PBEsol on HSE06 geometries gives Ga on Si's site next to Mg on Si's site in 4H-SiC (P63mc) (4H polytype, charge 0, spin 3/2, on the hexagonal site of Si and the quasi-cubic site of Si, about Cs symmetry) a net spin on all the C atoms of 2.66 electrons, a net spin on all the Ga atoms of 0.02 electrons, a net spin on all the Mg atoms of 0.12 electrons and a net spin on all the Si atoms of 0.20 electrons. r2SCAN on HSE06 geometries predicts that a substitutional cadmium impurity (Cd(C)) in diamond (carbon) (charge -1, spin 1/2, about C3v symmetry) has a net spin on all the C atoms of 0.89 electrons and a net spin on all the Cd atoms of 0.12 electrons. HSE06 predicts that a carbon–carbon defect pair (C(O)–C(O)) in monoclinic zirconium(IV) oxide (P21/c, monoclinic) (charge -1, spin 1/2, on the O site with 4 Zr at a mean 2.21 Å and the O site with 3 Zr at a mean 2.09 Å, about C1 symmetry) (remark: this charge is never the stable one) has a net spin on all the C atoms of 0.55 electrons, a net spin on all the O atoms of 0.16 electrons and a net spin on all the Zr atoms of 0.29 electrons. HSE06 predicts that a carbon–tin defect pair (C(O)–Sn(Hf)) in monoclinic hafnium(IV) oxide (charge -1, spin 1/2, on the O site with 4 Hf at a mean 2.20 Å, about C1 symmetry) (remark: this charge is never the stable one) has a net spin on all the C atoms of 0.73 electrons, a net spin on all the Hf atoms of 0.11 electrons, a net spin on all the O atoms of 0.16 electrons and a net spin on all the Sn atoms of -0.01 electrons.